Simulation summary

## ordered Sn0.5Ge0.25Si0.25 in R3m, no. 160
PBEsol results
remark: doubtful
C44: 30.40 GPa
polycrystalline Poisson's ratio ν (Hill average): 0.254
empirically predicted hardness H_V: 5.046 GPa
aggregate compressional wave velocity V_P: 4.469 km s⁻¹
transverse wave speed c_T in a polycrystalline solid: 2.566 km s⁻¹
Θ_D (elastic): 280.6 K

## Mn4O15Sn5Zr in Cmm2, no. 35
r2SCAN results
magnetic moment: 0.64 Bohr magnetons per atom